Simulation summary

MoNbReS₆ (Cm), 2D sheet, 3-layer slab; GGA-PBE (remark: doubtful); ionization energy 5.21 eV
beta-NaFeO2-type MgN₂Si(100) surface, d_slab = 13.2 Å; PBE+D3; electron affinity 2.61 eV
GeSb₂Se₂Te₂, neutral antisite antimony on the germanium sublattice in a sheet, simulation box of 28 atoms; LDA (remark: doubtful); work function 4.21 eV
Ti4NbAl2C3 (R3m), B substituting for C (site 1 of 3), 1 in 12; GGA-PBEsol; lattice constant a 3.070 Å; lattice constant c 48.28 Å; mean distance from the doped site to its 6 nearest neighbours 2.181 Å; change in volume per atom 0.616 %
FeHfSi(010) surface (Pnma), d_slab = 3.9 Å; GGA-PBEsol (remark: doubtful); surface energy 2.74 J/m2
HfN (P63/mmc), (10-10) surface, 5.4 Å film; GGA-PBEsol (remark: doubtful); work function 3.86 eV; vs experimental value: HfN (Fm-3m): work function = 3.7 eV
BiNbO₈Si₂ (I4̄m2); GGA-PBE; lattice constant a 6.881 Å; lattice constant c 6.013 Å
AlBMo MAB phase, neutral antisite aluminum on the boron sublattice, simulation box of 30 atoms; GGA-PBEsol; density of states within about 0.4 eV of the Fermi level 0.221 states/eV per atom
BrKO₃(112̄0) surface (R3m), d_slab = 17.8 Å; r2SCAN+D3(BJ)-ATM; ionization energy 6.66 eV
hcp Ru (P63/mmc), (10-10) surface, 4.6 Å film; optB88-vdW; surface energy 3.06 J/m2
SnGeC2 (Cm); GGA-PBEsol; density 6.496 g/cm³; mean distance to the nearest neighbour 2.023 Å; lattice constant a 5.865 Å; lattice constant b 10.15 Å; lattice constant c 5.546 Å; β of the conventional cell 90.01 °
As₃Sn₄ (R3̄m), neutral vacancy on the tin sublattice (6-fold site), 28-atom simulation cell, Sn-rich chemical potentials; r²SCAN; formation energy 0.58 eV
In2AlP2As (P3m1); r²SCAN; lattice constant a 4.117 Å; lattice constant c 10.12 Å
MoSi₄Ti(110) surface (F222), d_slab = 8.0 Å; LDA; calculated band gap 0.00 eV
SSb₆Sc₂SeTe₁₀, 2D sheet; r²SCAN (remark: doubtful: it includes the strain energy of another functional's geometry); energy of mixing from ScSb3SeTe5 and ScSb3STe5 as such sheets -0.292 meV/atom
Bi₂CaMg₂, (112̄0) surface slab, approx. thickness 10 Å, N instead of the outermost Bi; revTPSS; ionization energy 2.55 eV
PbSe₂Sn (P1), gold replacing lead (site 1 of 3), 1 out of 6; GGA-PBE (remark: doubtful: it includes the strain energy of another functional's geometry); substitution energy 1.65 eV
Mg3ZnF8 (Pmmm), neutral F vacancy (site 2 of 4), 36-atom cell; GGA-PBE; largest spin moment on one atom 0.145 μB
1T-HfS2 (P-3m1), sheet, 1 layer; optB86b-vdW; electron affinity 5.21 eV
Rh, (11-20) film, about 8 Å thick, with Mo for the outermost Rh; GGA-PBE; density of states within about 0.2 eV of the Fermi level 1.758 states/eV per atom
wurtzite HgS(112̄0) surface, d_slab = 6.2 Å; GGA-PBE (remark: doubtful: the cells may differ in a second way, such as a distortion that only some of them made, so their differences needn't come from the stated change); electron affinity 3.50 eV
Mg₂O₃Zn(001) surface (Immm), d_slab = 18.1 Å; PW91; electron affinity 2.58 eV
rock-salt ZrC (Fm-3m); PW91; density of states within about 0.2 eV of the Fermi level 0.152 states/eV per atom; mean Fermi velocity 5.632 10⁵ m/s
CGe₃Si₂ (Imm2); PBE+D3; lowest optical phonon at the zone centre (negative if imaginary) 79.67 cm⁻¹
TiReSi (P-62m); r²SCAN; density of states within about 0.2 eV of the Fermi level 0.217 states/eV per atom
rutile CrO₂; r²SCAN; lattice constant a 4.418 Å; lattice constant c 2.919 Å; vs experimental value: a = 4.41, c = 2.91 Å (tetragonal)
InN₄Sc₂Y (R3m); LDA; calculated widest gap near the Fermi level 0.669 eV; calculated gap between filled and empty levels 0.669 eV
Al₆NbTi (Cmmm), tin replacing aluminum (site 2 of 3), Sn doping level: 2.78%; GGA-PBE; density of states within about 0.4 eV of the Fermi level 0.316 states/eV per atom
Al₅N₆Y (C2/m); GGA-PBE; formation energy -1.14 eV/atom
Ga₄SSe₃ (P3m1), neutral vacancy on the selenium sublattice (site 3 of 3), relative to the pure elements, supercell of 32 atoms; rev-vdW-DF2 (remark: doubtful: it includes the strain energy of another functional's geometry); formation energy 2.65 eV
L12 TiZn3 (Pm-3m), (111) surface, 6.7 Å film; optB86b-vdW; work function 4.12 eV
CRe₂ (P6₃/mmc), phosphorus replacing carbon, 1 out of 8; GGA-PBE; density of states within about 0.4 eV of the Fermi level 0.284 states/eV per atom